At the hybrid DFT (HSE06) level, a neutral missing Cs atom (VCs) in rhombohedral Cs₂TlTiCl₆ (space group R3̄) (30-site supercell) (remark: doubtful) shows a computed largest Eg near the Fermi energy of 1.151 eV.
According to DFT (PBEsol), tetragonal BaSr₂Zn (space group P4/mmm) (remark: without LO-TO splitting) has an ω_max(Γ) of 110 1/cm.
At the MS-B86bl level, tetragonal HfCuGe₂(101) (space group P4/nmm) (3.5 Å thick layer) (remark: doubtful: it includes the strain energy of another functional's geometry) shows an E_surf of 1.51 J m⁻².
According to hybrid DFT (HSE06), a neutral missing P atom (VP) (site 2 of 3) in monoclinic ordered NbAs₀.₂₅P₀.₇₅ (space group Pc) (32-site supercell) (remark: doubtful) has a computed energy separation between the highest filled and lowest empty states of 0.000 eV.